First-principles data

Cu1 Pt1 S2 in Pmna, No. 53 | r²SCAN | unscreened intraband plasma energy 2.78 eV | unscreened plasma energy (minimum over polarisation directions) 2.37 eV | lowest plasmon frequency 0.84 eV | optical transparency window width ΔE above the plasmon 0.00 eV | solar-weighted absorptance of an optically thick sample 66 % | daylight transmittance of a 10 nm film 38 %
Ca12Bi4N3S in Im-3m | r2SCAN+rVV10 | stiffness matrix element C$_{11}$ 113 GPa | stiffness matrix element C$_{12}$ 24.8 GPa | stiffness matrix element C$_{44}$ 40.5 GPa
Lu1 O4 V1 in Cmcm, No. 63 | r²SCAN | per-atom electron population of the occupied O(2p) states 4.8 | centroid of the occupied O 2p PDOS (E$_{VBM}$ = 0) -1.99 eV
Ba3YSb3 in C2/c | r2SCAN+rVV10 | electron effective mass 0.51 m_0
Ca2 Fe1 H8 Sr1 in P$\bar{3}$m1, No. 164 | r2SCAN+SOC | valence-band spin splitting 0.00 meV | VB spin-splitting coefficient α 0.00 eV Å | spin splitting Δ$_{CB}$ 0.00 meV | linear spin-splitting coefficient of the conduction band 0.00 eV Å
Sr3In2Sn2 in Immm | r²SCAN | D(E$_{F}$) with spin-orbit interaction 0.27 per eV per atom
F4 Sn1 V1 in C2/c, No. 15 | HSE | theoretical electronic band gap 2.06 eV
Au4 Ca2 Sr1 in Immm, No. 71 | r²SCAN | theoretical electronic band gap 0.00 eV
Ag2 Au1 in C2/m, No. 12 | r²SCAN | average Bader volume per Ag atom 16.5 Å³ | average Bader volume per Au atom 19.1 Å³
Cu4 O5 Pt1 in P2/m, No. 10 | r2SCAN+U | average Bader volume per Cu atom 10.6 Å³ | average Bader volume per Pt atom 16.8 Å³ | average Bader volume per O atom 10.6 Å³
Ru5 Y1 Zr4 in P4/mmm, No. 123 | r²SCAN | stiffness matrix element C$_{11}$ 333 GPa | stiffness matrix element C$_{12}$ 93.8 GPa | stiffness matrix element C$_{13}$ 92.1 GPa | stiffness matrix element C$_{33}$ 319 GPa | stiffness matrix element C$_{44}$ 62.3 GPa | stiffness matrix element C$_{66}$ 64.6 GPa
Al1 P2 Ta5 in I4/mcm, No. 140 | r²SCAN | D(E$_{F}$) with spin-orbit interaction 0.44 per eV per atom | E$_{coh}$ with spin-orbit coupling 6.67 eV atom⁻¹
Pt1 Se2 Te3 Y6 in C2/m, No. 12 | r2SCAN+rVV10 | V$_{zz}$ at the Se nucleus -0.73 ×10²¹ V/m² | quadrupole asymmetry parameter for selenium 0.50
As2 Ba2 Mg2 O1 in P6$_{3}$/mmc, No. 194 | r2SCAN+rVV10 | average Bader volume per Ba atom 27.1 Å³ | average Bader volume per Mg atom 6.7 Å³ | average Bader volume per As atom 44.5 Å³ | average Bader volume per O atom 16.4 Å³
Al2 Hf3 in P4$_{2}$/mnm, No. 136 | r²SCAN | hyperbolic window width 0.00 eV | mean ε2 over 800–2500 nm (interband only, no Drude term) 36
Ba3Rh2HfO9 in P-3m1 | r²SCAN | ρλ product along the least favorable axis 37.4 ×10⁻¹⁶ Ω m² | degree of spin polarization of the current -100 %
Ag3 In3 Zr2 in Pmmm, No. 47 | r²SCAN | plasma energy ħω_p 3.59 eV | Fermi-surface rms average of v$_{F}$ 4.15 ×10⁵ m/s | figure of merit ρ$_{0λ}$ 17.2 ×10⁻¹⁶ Ω m² | minimum plasma energy ħω_p 3.29 eV | Drude plasma energy (maximum over directions) 3.87 eV | best-axis ρλ 15.5 ×10⁻¹⁶ Ω m²
Ga1 Ni1 O4 Rh1 in P4$_{1}$22, No. 91 | r2SCAN+U | hole eff. mass (ab plane) 2.5 m_0 | hole effective mass along [001] 3.1 m_0
Al2 O1 Ti3 in P4$_{1}$32, No. 213 | r²SCAN (remark: metallic, and in good metals electrons carry most of the heat) | κ$_{e}$ (Wiedemann–Franz, 300 K) 6.9 W/(m K) | Pugh's ratio B/G 1.42 | longitudinal speed of sound 8.40 km s⁻¹ | transverse elastic wave velocity v$_{t}$ 5.07 km s⁻¹ | average sound velocity 5.60 km s⁻¹ | θ$_{D}$ 699 K | κ$_{ph}$,min 1.8 W/(m K)
Ca2 Cl5 In1 in Cmcm, No. 63 | r2SCAN+rVV10 shifted to the HSE06 gap | n$_{a}$(589 nm) 1.87 | n (E ∥ b, λ = 589 nm) 1.85 | refractive index for 589 nm light polarised parallel to the c-axis 1.84
Be1 Fr2 Se2 in C2/m, No. 12 | r2SCAN+rVV10 | average partial charge on francium by Bader partitioning 0.79 e | average partial charge on beryllium by Bader partitioning 1.62 e | average partial charge on selenium by Bader partitioning -1.60 e
Ac1 Cs1 Mg1 Te3 in P2$_{1}$/m, No. 11 | r2SCAN+rVV10 | shortest Mg–Te bond length 2.75 Å | shortest Ac–Te bond length 3.29 Å | shortest Cs–Te bond length 3.84 Å
Mg2CuGa8 in P4/mmm | r²SCAN | ΔH$_{f}$ -0.03 eV atom⁻¹
Pt12GaSn3 in P4/mmm | r²SCAN | real dielectric function ε$_{1}$(633 nm) 11 | Im(ε) at 633 nm 45
Br15 La10 Os2 in P$\bar{1}$, No. 2 | r2SCAN+rVV10 | per-atom electron population of the occupied Br(4p) states 5.3 | centroid of the occupied Br 4p PDOS (E$_{VBM}$ = 0) -5.14 eV
Co1 Li2 O4 Sn1 in C2, No. 5 | r2SCAN+U | E_above_hull 13 meV atom⁻¹ | density 5.46 g/cm^3 | heat of formation with spin-orbit effects included -1.894 eV atom⁻¹
ordered Hf$_{0.125}$Ti$_{0.875}$N in Fm$\bar{3}$m, No. 225 | r²SCAN | lightness (L*) 89 | CIELAB a* -6 | b* coordinate in CIELAB colour space 50 | CIELAB chroma C* 51
BaRhIn6 in P4/mmm | r²SCAN | average Bader volume per Ba atom 29.0 Å³ | average Bader volume per Rh atom 23.0 Å³ | average Bader volume per In atom 26.2 Å³
LaHfPd2 in R-3m | r²SCAN | hyperbolic window width 0.00 eV | mean ε2 over 800–2500 nm (interband only, no Drude term) 33
F8 Mn3 Zn1 in C222, No. 21 | r2SCAN+U shifted to the HSE06 gap | n$_{a}$(589 nm) 1.44 | n (E ∥ b, λ = 589 nm) 1.46 | refractive index for 589 nm light polarised parallel to the c-axis 1.47
Ge1 Mg5 Y6 in Cmmm, No. 65 | r²SCAN | reflectance at a wavelength of 450 nm 54 % | reflectance at a wavelength of 550 nm 52 % | reflectance at a wavelength of 633 nm 56 % | reflectance at a wavelength of 650 nm 57 %
BaMgSb2 in I4/mmm | r2SCAN+rVV10 | ΔH$_{f}$ -0.93 eV atom⁻¹